Simulation summary

With DD-r2SCAN, we obtain for an O monovacancy paired with a N-on-O substitution (V(O)–N(O)) in tetragonal HfSiO4 (I4_1/amd, no. 141) (most stable configuration of each charge state) (remark: not checked against measurements) a lowest principal value of the force dipole tensor at defect charge q = +1, Fermi level at the top of the valence band (positive when it dilates the crystal) of -2.1 eV, a P2 (principal elastic dipole components ordered P1 ≤ P2 ≤ P3, positive = expansive), q = +1, EF = E_VBM of 1.3 eV and a highest principal component of the elastic dipole tensor, P_max (charge state +1, Fermi level at the valence band maximum, positive for expansion of the host) of 11.9 eV.
With r²SCAN, we obtain for Zn2SnO4 (P4122) with 3.12% of the O sites occupied by F (1.5×10²¹ cm⁻³) (neutral periodic dopants (3 Zn, 1 Sn neighbours), undoped r2SCAN lattice, 1 site symmetry, no spin-orbit) (remark: the same calculation in HSE06 missed its lab check; another form is close in energy, and other methods may prefer it) a Fermi level position above the VBM of 3.297 eV, an absorption-edge blueshift of 1.285 eV, an electron optical mass of 0.477 m_0 and an unscreened plasma frequency of 2.11 eV.
Calculations on a Bi substitutional (Bi(Te)) in t-Te (at the chemical-potential limit giving the lowest formation energy, Δμ(Bi) = -0.67 eV, Δμ(Te) = 0 eV (elemental references)) with r2SCAN+rVV10 with HSE06 band edges (remark: an unsure finite-size correction; not checked against measurements) yield a formation energy E_f of the defect with charge -1 for a Fermi level at the top of the valence band of 0.96 eV and a formation energy (EF = Eg/2) of 0.66 eV.
Calculations on the step CH3OH* → CH3O* + H* on TMM-precovered Ru(0001) (2.9 TMM/nm²) (1.02 nm² cell, tmm: trimethylenemethane) with harmonic transition-state theory on optB88-vdW//rev-vdW-DF2 (remark: the same calculation in rev-vdW-DF2 missed its lab check on clean surfaces' barriers) yield a log10 of the forward rate constant in s⁻¹ at 200 °C of 2.3, a log10 of the forward rate constant in s⁻¹ at 300 °C of 3.7, a log10 of the forward rate constant in s⁻¹ at 400 °C of 4.7, a 300 °C reverse rate constant per site at unit coverages, log10(k/s⁻¹) of 1.6 and a log10 of the reactive sticking probability at 300 °C, assuming no blocking by the layer of -8.5.